We ran DFT-PBE on the (110) surface of AgCuZn2 (space group P4/mmm) (6.4 Å film) (remark: doubtful) and found that its density of states N(E) averaged over approximately E_F ± 0.2 eV is 0.386 states/eV per atom.